1. tetragonal Ni4W (#87), (110) surface plane, 8.0 Å slab: vdW-DF (remark: doubtful: it includes the strain energy of another functional's geometry) surface energy γ 2.63 J m⁻²